Relaxed structures from a DFT study of interstitial O near the interface of HfO2 on Si(001)

They can include metastable forms and reference structures, such as a clean host or a free molecule. Learned potentials proposed many of the starting structures, and made any amorphous part.

A periodic cell (H8Hf78O181Si208, charge -1, net moment 1 μB), relaxed in HSE06:
475
Lattice="10.8885 10.8885 0 -10.8885 10.8885 0 -0.3885 -0.5417 31.6355" pbc="T T T"
O -4.324 9.658 0.051
O 6.614 9.666 0.148
O 1.415 20.295 0.182
O 1.235 4.196 0.336
O 1.236 15.055 0.337
Si -3.216 8.448 0.423
Si 0.216 21.39 0.416
Si 7.703 8.435 0.451
Si -5.41 10.816 0.535
Si 2.433 3.105 0.588
Si 5.542 10.839 0.61
Si 2.479 14.009 0.587
Si 0.012 5.232 0.672
Si 2.388 8.326 0.7
Si -4.993 15.875 0.749
Si 0.019 16.094 0.666
Si 2.468 19.163 0.723
Si -4.972 4.982 0.753
Si -3.374 14.096 0.82
Si 7.532 14.094 0.834
O 0.63 11.184 0.947
Si 1.265 1.347 1.71
Si 9.41 9.502 1.748
Si -1.622 9.468 1.844
Si 4.021 4.14 1.95
Si -4.14 6.834 1.915
Si 6.738 6.827 1.921
Si -6.892 9.565 1.911
Si 3.974 9.578 1.895
Si 1.409 12.304 1.871
Si -1.521 4.086 1.993
Si 1.168 6.828 1.963
Si -4.276 12.287 1.975
Si 6.666 12.299 2.04
Si -1.525 14.961 1.987
Si 4.058 15.031 1.965
Si 1.195 17.672 1.97
Si -0.107 2.644 3.194
Si -0.203 8.211 3.246
Si 5.317 8.175 3.241
Si -8.296 10.942 3.209
Si -2.842 10.905 3.228
Si 8.128 10.892 3.212
Si -0.108 13.55 3.232
Si -0.189 19.064 3.242
Si -2.783 5.536 3.34
Si 2.619 5.501 3.269
Si -5.553 8.168 3.259
Si 2.688 10.957 3.307
Si -5.639 13.606 3.347
Si -2.801 16.4 3.334
Si 2.643 16.369 3.289
Si 5.286 13.621 3.38
Si -1.449 1.342 4.614
Si -4.196 4.136 4.636
Si 1.246 4.067 4.551
Si -6.928 6.846 4.647
Si 3.953 6.848 4.635
Si 6.721 9.537 4.56
Si -9.677 9.556 4.556
Si -4.204 9.551 4.598
Si 1.218 9.578 4.564
Si -1.479 12.233 4.612
Si -4.22 15 4.621
Si 1.257 14.956 4.579
Si -1.453 6.863 4.7
Si -6.985 12.247 4.668
Si 3.975 12.266 4.737
Si -1.459 17.727 4.687
Si -2.832 2.726 5.948
Si 2.561 8.199 5.949
Si -2.853 13.611 5.95
Si -0.122 -0.01 5.978
Si 2.558 2.74 5.986
Si -0.089 5.431 5.956
Si -5.576 5.468 5.997
Si 5.301 5.46 5.981
Si -8.325 8.199 5.953
Si -2.864 8.21 5.991
Si 8.031 8.196 5.981
Si -5.584 10.88 5.969
Si -0.136 10.887 5.977
Si 5.373 10.87 5.98
Si 2.573 13.63 6.011
Si -0.087 16.322 5.965
Si 1.211 1.368 7.328
Si -1.474 4.085 7.299
Si 3.938 4.091 7.337
Si -4.217 6.837 7.33
Si 1.243 6.804 7.329
Si 6.669 6.827 7.317
Si -6.953 9.531 7.315
Si 3.955 9.529 7.298
Si 9.393 9.534 7.345
Si -4.221 12.25 7.318
Si 1.207 12.257 7.33
Si 6.702 12.252 7.332
Si -1.483 14.971 7.295
Si 1.242 17.696 7.335
Si -1.499 9.542 7.351
Si 3.947 14.988 7.353
Si -2.841 5.454 8.637
Si 2.59 10.89 8.643
Si -2.845 16.342 8.635
Si -0.144 2.727 8.678
Si 2.588 5.447 8.71
Si -5.604 8.168 8.677
Si -0.145 8.153 8.683
Si 5.288 8.161 8.67
Si -8.309 10.893 8.656
Si -2.872 10.893 8.702
Si 8.035 10.888 8.711
Si -5.586 13.603 8.682
Si -0.148 13.618 8.677
Si 5.314 13.601 8.683
Si 2.589 16.341 8.717
Si -0.146 19.043 8.688
Si -1.492 1.378 10.041
Si -4.199 4.108 9.991
Si -1.505 6.781 10.038
Si -9.654 9.528 10.009
Si -4.261 9.521 10.042
Si 1.242 9.526 9.998
Si 6.63 9.518 10.037
Si -6.973 12.237 10.028
Si 3.919 12.236 10.023
Si -1.502 12.267 10.033
Si -4.204 14.996 9.989
Si -1.508 17.669 10.038
Si 1.209 4.07 10.052
Si -6.926 6.806 10.062
Si 3.963 6.802 10.055
Si 1.207 14.961 10.052
Si -0.111 10.897 11.345
Si -0.11 0.01 11.358
Si 2.562 2.694 11.407
Si -2.851 2.77 11.359
Si -5.561 5.414 11.39
Si -0.147 5.428 11.416
Si 5.326 5.415 11.389
Si -2.922 8.107 11.37
Si 7.966 8.107 11.371
Si -8.309 8.174 11.381
Si 2.581 8.171 11.375
Si -5.643 10.874 11.397
Si 5.248 10.872 11.392
Si 2.564 13.581 11.403
Si -2.854 13.661 11.357
Si -0.148 16.319 11.418
Si -1.514 9.509 12.588
Si 9.37 9.511 12.592
Si -4.291 12.337 12.629
Si 6.598 12.335 12.628
Si 3.955 4.047 12.725
Si 1.259 6.785 12.726
Si 3.956 14.934 12.724
Si 1.259 17.676 12.73
Si 1.211 1.341 12.801
Si -1.507 4.076 12.798
Si -4.245 6.746 12.809
Si 6.643 6.746 12.809
Si -6.993 9.505 12.796
Si 3.898 9.502 12.791
Si 1.21 12.226 12.793
Si -1.509 14.965 12.798
Si -2.891 10.944 13.8
Si 7.995 10.945 13.806
Si -0.188 8.155 13.953
Si -0.187 19.05 13.955
Si 2.654 5.421 14.09
Si -5.661 8.094 14.137
Si 5.227 8.095 14.138
Si -5.608 13.595 14.13
Si 5.281 13.593 14.13
Si 2.657 16.308 14.091
Si -0.119 2.737 14.168
Si -2.882 5.379 14.205
Si -8.339 10.87 14.196
Si 2.551 10.867 14.191
Si -0.119 13.622 14.164
Si -2.882 16.27 14.205
Si -4.208 9.607 15.136
Si 6.682 9.606 15.14
Si -1.641 1.33 15.293
Si -1.643 12.218 15.289
Si -1.416 6.777 15.4
Si -9.764 9.431 15.425
Si 1.126 9.424 15.419
Si -1.413 17.669 15.397
Si 1.31 4.106 15.504
Si -6.922 12.206 15.549
Si 3.97 12.2 15.549
Si 1.314 14.989 15.501
Si -4.287 4.032 15.595
Si -6.957 6.728 15.624
Si 3.926 6.729 15.622
Si -4.288 14.922 15.593
Si -2.792 8.343 16.414
Si 8.106 8.348 16.419
Si -0.573 10.592 16.536
Si 10.316 10.599 16.55
Si 1.986 7.619 16.642
Si 1.989 18.509 16.635
Si 0.331 5.87 16.709
Si -5.341 10.881 16.73
Si 5.553 10.879 16.738
Si 0.338 16.76 16.696
Si -3.209 13.184 16.766
Si 7.682 13.184 16.769
Si 2.902 2.969 16.873
Si 2.909 13.853 16.872
Si 5.135 5.202 17.085
Si 5.14 16.089 17.091
O -1.722 9.482 17.175
O 9.167 9.49 17.183
O 6.968 7.646 17.297
O -3.929 7.652 17.302
O -4.257 12.003 17.296
O 6.638 12.002 17.302
O 4.022 4.021 17.542
O 4.027 14.904 17.544
O -5.9 9.9 17.933
O 4.999 9.899 17.945
O -0.323 0.421 18.011
H -2.514 2.832 17.965
H 2.188 8.05 18.041
O -0.312 11.293 17.999
H -2.514 13.72 17.959
H 2.175 18.935 18.038
O -0.043 5.409 18.207
O -0.03 16.305 18.197
O 2.328 2.321 18.254
O 2.339 13.202 18.255
O -5.165 5.748 18.518
O 5.721 5.756 18.508
Hf -4.925 7.979 19.022
Hf 5.968 7.989 19.011
Hf -1.675 10.208 19.281
Hf 9.202 10.229 19.297
Hf 0.979 1.391 19.439
O -3.177 8.946 19.386
O 7.705 8.964 19.375
Hf 0.979 12.273 19.427
O -6.993 7.878 19.544
O -9.229 10.292 19.505
O 1.666 10.288 19.514
O 3.905 7.887 19.564
Hf -7.229 9.987 19.675
Hf 3.674 9.993 19.695
O -0.337 13.711 19.74
O -0.336 2.825 19.771
O -2.347 6.117 19.825
O -2.33 17.02 19.82
Hf -0.806 4.836 19.948
O -2.832 11.751 19.852
O 8.059 11.778 19.89
O -6.584 11.939 19.913
O 4.314 11.944 19.925
Hf -0.798 15.732 19.931
O -4.939 13.89 20.005
O 5.952 13.883 20.047
Hf 3.915 14.044 20.201
Hf -6.964 14.052 20.199
O -0.791 8.724 20.281
O -0.792 19.628 20.271
Hf -4.075 15.836 20.425
O 2.469 4.553 20.474
Hf -4.08 4.93 20.453
O 2.459 15.436 20.46
O -5.413 9.711 20.581
O 5.483 9.73 20.613
O -2.406 14.646 20.607
O -2.405 3.754 20.664
O -4.389 7.106 20.738
O 6.504 7.112 20.715
O -0.424 11.25 20.735
Hf -4.671 11.774 20.741
O -0.411 0.368 20.755
Hf 6.221 11.781 20.783
O 4.8 5.048 21.035
O -8.81 12.859 21.039
O 2.059 12.851 21.033
O 4.788 15.931 21.039
Hf 3.337 6.616 21.134
Hf 3.31 17.488 21.104
Hf -2.523 7.83 21.151
Hf -2.523 18.73 21.152
Hf -1.705 12.882 21.33
Hf -1.696 1.984 21.387
Hf -10.052 9.558 21.444
Hf 0.846 9.56 21.435
O 0.32 5.269 21.512
O 0.319 16.149 21.507
O 1.499 18.515 21.538
O 1.505 7.627 21.562
O 2.935 10.045 21.605
O -7.962 10.062 21.596
O 7.64 9.854 21.844
O -3.287 9.85 21.865
O -3.597 12.807 22.141
O 7.295 12.789 22.217
O -6.839 13.748 22.219
O 3.997 13.755 22.222
Hf 1.637 3.803 22.257
O -6.501 7.661 22.289
O 4.409 7.666 22.329
Hf 1.625 14.681 22.256
O -1.787 6.328 22.389
O -1.771 17.227 22.389
O -0.232 2.815 22.54
O -4.034 4.881 22.502
O -0.263 13.697 22.513
O -4 15.828 22.467
O -5.659 11.333 22.606
O 5.2 11.341 22.645
Hf -5.209 9.084 22.722
Hf -7.7 11.744 22.708
Hf 3.145 11.728 22.733
O -0.721 8.721 22.827
Hf 5.697 9.111 22.761
O -0.706 19.599 22.808
O 3.029 5.412 22.912
O 2.999 16.318 22.901
Hf 0.129 6.75 22.977
Hf 0.134 17.634 22.968
O -3.493 7.941 23.24
O 7.409 7.948 23.225
O -9.818 10.613 23.242
O 1.068 10.66 23.181
Hf -5.872 15.398 23.21
Hf 4.954 15.399 23.215
O 9.273 11.628 23.344
O -1.704 11.636 23.359
O 2.031 2.245 23.642
O 1.994 13.137 23.647
Hf -2.29 9.732 23.69
Hf 8.625 9.754 23.686
O 0.841 5.025 24.021
Hf -3.097 5.973 23.991
Hf 0.167 12.348 24.044
O 0.832 15.908 24.027
Hf -3.07 16.891 23.998
Hf 0.215 1.463 24.063
Hf 6.71 12.342 24.115
Hf -4.114 12.369 24.059
O 1.612 7.696 24.321
O 6.723 10.333 24.343
O 1.605 18.6 24.308
O -4.253 10.345 24.408
O -4.865 14.135 24.363
O 5.825 14.071 24.431
O -5.212 5.974 24.486
O 5.716 5.992 24.489
O -7.595 10.623 24.455
O 3.257 10.65 24.497
O -5.943 8.562 24.721
O -1.012 6.611 24.8
O 4.964 8.615 24.768
O -0.978 17.516 24.811
Hf 2.6 5.955 24.907
Hf 2.572 16.859 24.919
O 3.665 4.207 25.07
O 3.608 15.126 25.065
O -2.377 4.377 25.177
Hf 1.629 9.548 25.248
Hf -9.25 9.562 25.211
O -2.366 15.293 25.188
O 0.234 2.833 25.523
O 0.218 13.709 25.511
O -5.781 12.233 25.558
Hf -0.408 4.765 25.734
O -2.076 9.565 25.667
O 8.867 9.584 25.675
O 0.594 11.217 25.714
O 5.134 12.15 25.7
O -2.916 12.384 25.73
O 7.972 12.392 25.723
Hf -0.409 15.646 25.743
O -3.308 6.961 25.831
Hf -6.092 10.268 25.833
O -10.161 11.273 25.768
O -3.252 17.908 25.837
Hf 4.655 10.231 25.997
Hf -5.274 7.231 26.091
Hf 5.666 7.251 26.087
Hf -6.543 13.859 26.422
Hf 4.379 13.879 26.37
O 1.385 5.596 26.486
O -7.279 6.796 26.479
O 3.651 6.776 26.453
Hf -1.573 7.7 26.528
O 1.369 16.505 26.508
Hf -1.476 18.635 26.541
O 0.274 8.61 26.659
O -7.826 9.443 26.714
O 0.345 19.58 26.696
O 2.967 9.447 26.752
Hf -3.126 14.164 26.827
Hf -3.11 3.28 26.854
O -4.963 4.195 26.875
O -4.987 15.06 26.89
O -4.71 9.168 27.011
O 6.212 9.189 27.028
Hf 0.463 1.8 27.346
O 2.477 2.671 27.345
O -1.125 3.36 27.337
Hf -2.911 10.749 27.268
Hf 7.995 10.748 27.264
Hf 0.457 12.653 27.331
O 2.49 13.551 27.307
O -1.147 14.247 27.327
O -1.018 5.946 27.474
O -1.005 16.848 27.492
O -1.071 0.456 27.841
O -6.423 11.204 27.912
O -1.134 11.349 27.888
Hf 2.293 6.577 28.044
O -3.811 12.588 27.982
O 7.13 12.585 27.991
O -4.839 6.734 28.13
O 6.063 6.739 28.126
O -2.077 8.852 28.142
O 4.407 11.133 28.06
Hf 2.253 17.477 28.085
O 8.905 8.863 28.191
O 1.35 11.035 28.324
Hf -0.082 9.612 28.486
O -9.467 11.069 28.524
O -3.087 4.323 28.722
O 3.652 5.252 28.701
Hf -7.796 9.873 28.674
O 4.721 13.829 28.71
O -3.087 15.207 28.714
O 3.634 16.157 28.696
Hf -0.098 20.585 28.684
O 1.692 8.332 28.844
O -6.187 13.821 28.756
Hf -5.075 4.866 28.878
O -9.248 8.401 28.94
Hf -5.07 15.766 28.878
Hf -0.821 4.589 29.016
Hf 3.02 9.9 29.017
Hf -0.84 15.463 29.004
O 0.496 2.923 29.091
O 1.169 5.299 29.143
O -3.947 10.448 29.132
O 6.984 10.446 29.121
O 0.503 13.806 29.06
Hf 2.48 14.459 29.132
Hf 2.472 3.581 29.172
Hf -4.479 8.486 29.165
Hf 6.41 8.495 29.173
O 1.158 16.189 29.158
Hf -5.273 12.034 29.256
Hf 5.643 12.033 29.261
O -6.438 8.603 29.354
O 4.492 8.607 29.429
O -0.329 9.384 30.421
O -3.398 7.415 30.536
O 7.503 7.432 30.549
O 10.248 10.212 30.529
O -5.463 4.81 30.815
O 2.191 10.296 30.794
O -6.255 11.062 30.806
O -8.133 13.325 30.773
O 2.793 13.379 30.764
O -5.461 15.711 30.813
O -1.098 5.075 30.918
O 4.854 11.174 30.906
O -1.092 15.95 30.916
H -3.54 13.178 30.994
H 7.386 13.169 31.019
H 2.723 7.073 31.244
H 2.725 17.941 31.203
Si 0.877 9.621 31.46

A periodic cell (H8Hf78O181Si208, charge -2), relaxed in HSE06:
475
Lattice="10.8885 10.8885 0 -10.8885 10.8885 0 -0.3885 -0.5417 31.6355" pbc="T T T"
O 6.584 9.614 0.056
O 1.371 20.241 0.192
O 1.213 4.14 0.317
O 1.171 9.075 0.308
O 1.23 15.032 0.324
Si 7.683 8.388 0.416
Si -3.136 8.511 0.442
Si -5.498 10.738 0.448
Si 0.2 21.366 0.42
Si 2.432 3.079 0.568
Si 5.523 10.791 0.575
Si 2.48 13.987 0.564
Si 0.017 5.197 0.692
Si 2.44 8.137 0.741
Si -5.035 15.849 0.748
Si 0.006 16.057 0.663
Si 2.425 19.107 0.722
Si -4.969 4.987 0.752
Si -3.441 14.047 0.785
Si 7.507 14.068 0.814
Si -1.45 9.712 1.635
Si 1.266 1.313 1.699
Si 9.379 9.469 1.725
Si 1.334 12.204 1.67
Si -4.108 6.841 1.873
Si 6.724 6.79 1.909
Si -6.92 9.498 1.896
Si 3.973 9.52 1.855
Si -4.335 12.206 1.906
Si -1.563 14.892 1.931
Si 4.054 15.015 1.933
Si -1.541 4.047 1.977
Si 3.991 4.105 1.959
Si 1.155 6.737 2.048
Si 6.644 12.26 2.003
Si 1.166 17.621 1.981
Si -0.302 8.23 3.144
Si -2.885 10.786 3.14
Si -0.158 13.422 3.116
Si -0.123 2.604 3.177
Si -5.567 8.105 3.236
Si 5.298 8.127 3.23
Si -8.309 10.895 3.193
Si 2.6 10.898 3.188
Si 8.096 10.851 3.19
Si -0.223 19.026 3.227
Si 2.599 5.421 3.322
Si -2.806 5.504 3.319
Si -5.661 13.54 3.309
Si 5.252 13.576 3.344
Si -2.817 16.34 3.301
Si 2.615 16.305 3.278
Si 1.165 9.516 4.492
Si 6.694 9.496 4.544
Si -1.548 12.151 4.531
Si 1.201 14.856 4.501
Si 1.188 20.402 4.537
Si 1.216 4 4.575
Si -4.223 4.092 4.602
Si -1.46 6.846 4.649
Si 3.937 6.805 4.636
Si -4.243 9.513 4.572
Si 3.905 12.199 4.647
Si 9.417 12.189 4.591
Si -4.242 14.941 4.587
Si 3.933 17.681 4.623
Si -7.002 12.198 4.656
Si -1.485 17.673 4.663
Si -2.856 2.691 5.921
Si -0.123 5.407 5.931
Si 2.526 8.174 5.911
Si -0.171 10.843 5.914
Si 5.322 10.837 5.929
Si -2.864 13.557 5.907
Si -0.106 16.253 5.916
Si 2.544 19.042 5.93
Si 2.54 2.68 5.988
Si -5.599 5.421 5.973
Si 5.29 5.41 5.962
Si 8.008 8.148 5.959
Si -2.89 8.166 5.954
Si -5.607 10.83 5.958
Si 10.743 10.838 5.96
Si 2.536 13.571 5.957
Si 1.187 1.318 7.324
Si 3.921 4.05 7.323
Si -1.499 4.053 7.276
Si -4.238 6.798 7.303
Si 1.221 6.771 7.301
Si 6.65 6.782 7.3
Si -6.981 9.49 7.302
Si -1.522 9.503 7.311
Si 3.924 9.493 7.267
Si 9.37 9.491 7.322
Si -4.237 12.211 7.291
Si 1.17 12.208 7.286
Si 6.665 12.214 7.29
Si -1.507 14.924 7.263
Si 3.913 14.936 7.309
Si 1.218 17.639 7.295
Si -2.865 5.42 8.618
Si 5.264 8.128 8.642
Si 2.562 10.857 8.613
Si -0.167 13.578 8.647
Si -2.858 16.301 8.614
Si -0.167 2.696 8.658
Si 2.568 5.417 8.686
Si -5.622 8.129 8.656
Si -0.167 8.123 8.655
Si -8.331 10.848 8.651
Si -2.886 10.856 8.675
Si 8.006 10.854 8.678
Si -5.598 13.565 8.663
Si 5.287 13.565 8.652
Si 2.569 16.297 8.686
Si -0.163 18.996 8.659
Si -1.518 1.344 10.016
Si 1.191 4.041 10.032
Si -4.225 4.074 9.968
Si -6.947 6.768 10.038
Si -1.524 6.751 10.015
Si 3.943 6.771 10.035
Si -9.678 9.484 9.995
Si -4.277 9.489 10.019
Si 1.221 9.494 9.977
Si 6.609 9.484 10.013
Si -6.988 12.203 10.011
Si -1.519 12.234 10.012
Si 3.895 12.202 9.996
Si 1.187 14.924 10.028
Si -4.22 14.962 9.973
Si -1.525 17.632 10.018
Si -0.133 -0.022 11.338
Si -2.87 2.742 11.339
Si 7.951 8.08 11.349
Si -0.125 10.869 11.329
Si -2.865 13.631 11.343
Si 2.549 2.667 11.388
Si -5.579 5.384 11.372
Si -0.163 5.403 11.397
Si 5.311 5.389 11.372
Si -8.323 8.139 11.365
Si -2.935 8.081 11.351
Si 2.565 8.145 11.357
Si -5.653 10.845 11.381
Si 5.231 10.845 11.371
Si 2.549 13.552 11.383
Si -0.16 16.288 11.401
Si -1.529 9.483 12.575
Si 9.352 9.483 12.581
Si -4.302 12.31 12.618
Si 6.583 12.308 12.614
Si 3.94 4.022 12.709
Si 1.244 6.763 12.711
Si 3.939 14.907 12.709
Si 1.244 17.649 12.718
Si 1.196 1.313 12.78
Si -1.524 4.052 12.78
Si -4.259 6.721 12.791
Si 6.629 6.723 12.793
Si -7.006 9.478 12.78
Si 3.884 9.479 12.776
Si 1.198 12.201 12.779
Si -1.522 14.941 12.785
Si -2.899 10.921 13.793
Si 7.983 10.923 13.797
Si -0.197 8.137 13.945
Si -0.197 19.03 13.947
Si 2.642 5.401 14.075
Si -5.668 8.073 14.125
Si 5.22 8.077 14.126
Si -5.617 13.577 14.117
Si 5.271 13.574 14.117
Si 2.646 16.286 14.077
Si -0.13 2.716 14.151
Si -2.892 5.363 14.192
Si -8.349 10.849 14.182
Si 2.543 10.847 14.181
Si -0.126 13.602 14.152
Si -2.891 16.254 14.193
Si -4.215 9.587 15.133
Si 6.673 9.588 15.139
Si -1.648 1.312 15.282
Si -1.647 12.198 15.281
Si -1.426 6.762 15.394
Si -9.776 9.416 15.419
Si 1.117 9.408 15.414
Si -1.424 17.655 15.393
Si 1.298 4.09 15.491
Si -6.93 12.189 15.538
Si 3.963 12.184 15.54
Si 1.304 14.974 15.492
Si -4.299 4.021 15.584
Si -6.967 6.708 15.61
Si 3.917 6.71 15.607
Si -4.299 14.91 15.584
Si -2.79 8.337 16.418
Si 8.105 8.341 16.422
Si -0.573 10.584 16.543
Si 1.98 7.601 16.634
Si 10.312 10.592 16.556
Si 1.982 18.494 16.626
Si 0.322 5.854 16.705
Si -5.344 10.871 16.725
Si 5.55 10.871 16.736
Si 0.329 16.746 16.693
Si -3.212 13.174 16.752
Si 7.679 13.177 16.754
Si 2.896 2.957 16.86
Si 2.903 13.843 16.86
Si 5.127 5.194 17.083
Si 5.132 16.082 17.09
O -1.723 9.476 17.181
O 9.164 9.484 17.189
O -3.921 7.648 17.315
O 6.97 7.642 17.305
O -4.258 11.994 17.285
O 6.636 11.995 17.292
O 4.013 4.01 17.529
O 4.021 14.893 17.533
H -2.514 2.827 17.948
O -5.896 9.9 17.939
H -2.516 13.711 17.944
O -0.323 0.417 18.016
H 2.193 8.027 18.034
O 5.002 9.9 17.953
O -0.308 11.289 18.004
H 2.185 18.915 18.029
O 2.307 2.311 18.233
O -0.047 5.406 18.208
O 2.318 13.192 18.231
O -0.036 16.302 18.198
O -5.18 5.75 18.515
O 5.705 5.756 18.506
Hf -4.922 7.99 19.027
Hf 5.968 7.997 19.014
Hf -1.675 10.225 19.294
Hf 9.2 10.243 19.312
Hf 0.983 1.405 19.449
O -3.178 8.964 19.395
O 7.704 8.975 19.378
Hf 0.983 12.291 19.439
O -9.219 10.31 19.52
O 1.678 10.307 19.532
O -6.986 7.901 19.558
O 3.911 7.912 19.578
Hf -7.216 10.012 19.691
Hf 3.688 10.021 19.716
O -0.338 13.726 19.745
O -0.333 2.839 19.781
O -2.332 6.132 19.848
O -2.325 17.03 19.833
O -2.828 11.773 19.867
O 8.064 11.802 19.902
O -6.569 11.964 19.915
O 4.331 11.971 19.928
Hf -0.791 15.746 19.946
Hf -0.792 4.852 19.966
O -4.929 13.912 20.031
O 5.968 13.906 20.072
Hf -6.954 14.074 20.231
Hf 3.931 14.07 20.232
O -0.793 8.748 20.303
O -0.791 19.647 20.29
Hf -4.067 15.849 20.449
O 2.479 4.578 20.488
Hf -4.065 4.947 20.482
O 2.479 15.468 20.471
O -5.405 9.736 20.6
O 5.496 9.757 20.632
O -2.397 14.664 20.634
O -2.388 3.774 20.692
O -4.383 7.115 20.736
O 6.508 7.122 20.716
O -0.419 11.27 20.742
O -0.407 0.385 20.764
Hf -4.663 11.79 20.763
Hf 6.233 11.805 20.804
O 2.088 1.996 21.046
O 2.075 12.886 21.033
O 4.809 5.073 21.059
O 4.805 15.955 21.064
Hf 3.329 17.519 21.127
Hf 3.347 6.648 21.154
Hf -2.526 7.853 21.168
Hf -2.524 18.749 21.161
Hf -1.682 2 21.408
Hf -1.697 12.896 21.352
O 0.33 5.297 21.532
Hf -10.038 9.588 21.463
Hf 0.856 9.591 21.453
O 0.332 16.183 21.515
O 1.516 7.656 21.574
O -7.947 10.082 21.609
O 2.952 10.071 21.624
O 1.517 18.544 21.554
O 7.67 9.875 21.845
O -3.277 9.882 21.875
O -3.593 12.826 22.171
O 7.309 12.805 22.244
O -6.839 13.78 22.243
O 4.01 13.786 22.242
Hf 1.651 3.836 22.28
O -6.479 7.688 22.314
O 4.425 7.695 22.345
Hf 1.641 14.719 22.268
O -1.77 6.367 22.413
O -1.756 17.261 22.404
O -4.015 4.908 22.53
O -0.248 13.735 22.51
O -3.991 15.844 22.493
O -0.217 2.844 22.552
O -5.664 11.36 22.623
O 5.205 11.363 22.664
Hf -7.71 11.759 22.736
Hf -5.201 9.125 22.757
Hf 5.709 9.145 22.783
Hf 3.149 11.75 22.764
O -0.67 19.638 22.832
O 3.035 5.454 22.93
O -0.695 8.763 22.856
O 3.013 16.354 22.918
Hf 0.145 6.786 22.998
Hf 0.152 17.672 22.982
O -3.483 7.972 23.243
O 7.42 7.976 23.228
O -9.787 10.678 23.236
O 1.093 10.718 23.174
Hf -5.874 15.443 23.232
Hf 4.966 15.439 23.242
O -1.671 11.663 23.357
O 9.297 11.653 23.357
O 2.044 2.284 23.665
Hf -2.278 9.769 23.706
Hf 8.649 9.781 23.695
O 2.009 13.184 23.657
O 0.858 5.065 24.049
Hf -3.071 6.01 24.022
Hf 0.181 12.394 24.049
O 0.85 15.955 24.044
Hf -3.055 16.925 24.016
Hf 0.228 1.502 24.087
Hf -4.136 12.398 24.085
Hf 6.724 12.362 24.148
O 1.629 7.741 24.33
O 6.757 10.358 24.338
O 1.625 18.647 24.328
O -4.23 10.377 24.407
O 5.803 14.081 24.449
O -4.91 14.162 24.409
O -5.173 6.004 24.518
O 5.732 6.031 24.503
O -7.581 10.639 24.478
O 3.263 10.699 24.538
O -0.984 6.654 24.829
O -5.92 8.599 24.757
O 4.979 8.662 24.789
O -0.963 17.562 24.825
Hf 2.611 6.013 24.941
Hf 2.592 16.911 24.947
O 3.667 4.265 25.085
O 3.633 15.184 25.082
O -2.351 4.416 25.209
O -2.352 15.333 25.208
Hf -9.224 9.593 25.269
Hf 1.625 9.581 25.288
O 0.259 2.877 25.545
O 0.229 13.768 25.506
O -5.781 12.243 25.584
O -2.074 9.607 25.686
O 8.883 9.623 25.689
O 0.621 11.279 25.711
O 5.171 12.162 25.748
O -2.92 12.428 25.734
O 7.995 12.427 25.741
Hf -0.381 4.814 25.767
O -3.267 7.025 25.839
O -10.145 11.309 25.784
Hf -0.385 15.706 25.76
O -3.235 17.952 25.847
Hf -6.108 10.288 25.893
Hf 4.638 10.255 26.047
Hf -5.229 7.272 26.123
Hf 5.683 7.29 26.107
Hf -6.504 13.91 26.41
Hf 4.42 13.918 26.367
O 1.402 5.686 26.527
O -7.244 6.85 26.492
O 3.671 6.829 26.478
O 1.396 16.575 26.537
Hf -1.529 7.759 26.563
Hf -1.465 18.679 26.565
O 0.284 8.691 26.663
O 0.367 19.611 26.728
O -7.826 9.51 26.781
O 2.955 9.452 26.788
Hf -3.097 14.202 26.848
Hf -3.067 3.3 26.889
O -4.915 4.22 26.884
O -4.955 15.106 26.904
O -4.677 9.211 27.038
O 6.202 9.209 27.061
O 2.517 2.725 27.348
Hf -2.912 10.776 27.28
Hf 8.025 10.766 27.305
Hf 0.487 12.713 27.317
O 2.522 13.606 27.292
O -1.119 14.301 27.336
Hf 0.501 1.841 27.369
O -1.086 3.408 27.363
O -1.004 5.997 27.505
O -0.993 16.895 27.506
O -1.122 11.423 27.822
O -1.045 0.51 27.857
O -6.393 11.231 27.944
O -3.818 12.612 27.988
O 7.158 12.599 28.023
Hf 2.324 6.681 28.095
O -4.762 6.757 28.146
O 6.083 6.771 28.136
O 4.402 11.145 28.095
Hf 2.324 17.559 28.12
O -2.035 8.917 28.185
O 8.938 8.923 28.2
O 1.389 11.104 28.312
O -9.436 11.121 28.546
Hf -0.097 9.742 28.562
O -3.052 4.339 28.75
O 3.678 5.311 28.701
O 4.747 13.853 28.698
O -3.067 15.23 28.731
O 3.682 16.198 28.695
Hf -0.052 20.63 28.692
Hf -7.74 9.936 28.811
O -6.158 13.86 28.764
Hf -5.034 4.894 28.887
O 1.591 8.423 28.93
Hf -5.041 15.801 28.895
Hf -0.779 4.64 29.041
O -9.225 8.47 28.991
O 0.542 13.866 29.049
Hf -0.788 15.514 29.012
O 0.544 2.982 29.1
Hf 2.992 9.964 29.101
O 6.975 10.452 29.142
Hf 2.519 14.508 29.122
Hf 2.517 3.638 29.173
O 1.206 5.368 29.161
Hf -4.475 8.501 29.227
Hf 6.335 8.518 29.211
O -3.951 10.478 29.169
O 1.202 16.254 29.167
O -6.469 8.492 29.271
Hf -5.251 12.073 29.281
Hf 5.651 12.057 29.273
O 4.39 8.546 29.382
O -0.421 10.227 30.434
O 7.474 7.383 30.512
O -3.33 7.451 30.542
O 10.258 10.231 30.535
O -6.43 10.901 30.674
O 2.811 13.402 30.738
O -5.453 4.807 30.809
O -8.096 13.346 30.764
O -5.495 15.716 30.819
O -1.072 5.095 30.942
O 2.204 10.371 30.878
O 4.817 11.111 30.861
H -3.644 13.166 30.936
O -1.082 15.969 30.919
H 7.346 13.144 30.991
H 2.72 6.921 31.226
H 2.679 17.888 31.198
Si 0.733 10.121 31.549
O -4.769 9.068 31.585
